DFT results

GeLi2MgS4 (I-4, #82) was studied in r2SCAN, where its enthalpy of formation equals -1.20 eV atom⁻¹.
Pt2Th (P6/mmm, #191) was studied in PBE, where its enthalpy of formation equals -0.99 eV atom⁻¹.
HLiS (Ama2, #40) was studied in vdW-DF3-opt2, where its enthalpy of formation equals -0.81 eV atom⁻¹. In experiments on HLiS (phase not stated), the formation enthalpy is -254.4 kJ/mol.
Within PBE, KHg4 (I4/mmm) is found to have an enthalpy of formation of -0.20 eV atom⁻¹. When KHg4 (phase not stated) is measured, the formation enthalpy is -90 kJ/mol.
LaB3O6 (Pca21) was studied in HSE06, where its enthalpy of formation equals -2.88 eV atom⁻¹.
N3Ti4 (R-3m, #166) was studied in r2SCAN, where its enthalpy of formation equals -1.75 eV atom⁻¹.
Cd2F2O (P-4m2, #115) was studied in rev-vdW-DF2, where its enthalpy of formation equals -1.70 eV atom⁻¹.
Within r2SCAN+rVV10, Cs2TlYCl6 (Fm-3m) is found to have an enthalpy of formation of -2.29 eV atom⁻¹.